| crystal | symmetry | system | theory | remark | result |
|---|---|---|---|---|---|
| S4N2 | P42nm | - | r2SCAN+rVV10 | - | shear elastic modulus 9 GPa; Young modulus 23 GPa |
| Bi3(TeO6)(BO3) | P63 | neutral oxygen-site vacancy (VO), O-rich | r2SCAN meta-GGA | - | defect formation energy 2.5 eV |
| Ti6Nb17WO36 | P1 | - | r2SCAN+U | the magnetic order is undecided | maximum local moment m_max 0.49 μ_B; μ0M 0.01 T; energy change from FM to the most stable non-FM ordering 0.0 meV per magnetic atom |
| Hf14ZrTcO32 | P1 | - | r2SCAN meta-GGA | the magnetic order is undecided | magnetic moment per atom 0.1 μB/atom |
| InAlN2 | I-42d | - | r2SCAN+rVV10 | - | bulk modulus B0 176 GPa |
| brannerite-type CdV2O6 | - | - | r2SCAN meta-GGA | - | bulk modulus B0 84 GPa |
| Na2Al2O(BO3)2 | P-31c | - | HSE06 hybrid DFT | - | calculated smallest valence-to-conduction band separation at the same k-point 6.14 eV |
| Sr2SnS4 | Ama2 | - | r2SCAN meta-GGA | - | conduction-band density of states effective mass 0.52 m0; density of states effective mass of holes mdh 5.21 m0; smallest splitting between the lowest and next conduction bands near the conduction band minimum 0.29 eV; smallest principal value of the conduction-band effective mass tensor 0.46 m0; heaviest principal electron mass 0.65 m0; splitting between the spin-up and spin-down conduction band minima 0.00 eV |
| MgNiIn4 | I4/mcm | - | r2SCAN meta-GGA | - | magnetic moment per atom 0.0 μB/atom |
| orthorhombic K3SbS4 | - | - | r2SCAN meta-GGA | - | calculated VBM–CBM gap 2.7 eV |
| CuAs2O6 | C2/m | - | r2SCAN meta-GGA | - | cell volume per atom 10 Å³/atom |
| stannite CuZn2InSe4 (001) | - | - | r2SCAN+rVV10 | - | surface energy γ 0.7 J/m² |
| V4SiC2 | Cmcm | compare: mixture | RPBE | - | V0 (RPBE) 11.19 Å³/atom; E_form (GGA-RPBE) -0.512 eV per atom |
| perovskite BiInO3 (310) | Pna21 | - | r2SCAN+rVV10 | - | ionisation energy 5.3 eV |
| CaLu2O4 | Pnma | interstitial F | r2SCAN meta-GGA | may include the filling of a band | binding energy for single-F insertion 1.23 eV |
| Mn5Fe2 | C2/c | - | r2SCAN meta-GGA | - | magnetic moment per atom 0.0 μB/atom |